First-principles data

Compound	Space group	System	Functional	Density of states within about 0.4 eV of the Fermi level [states/eV per atom]
MgAg5Ga6	C2/m	neutral Mg-on-Ag antisite (next to 6 Ag and 6 Ga), 36-atom cell	PBEsol	0.335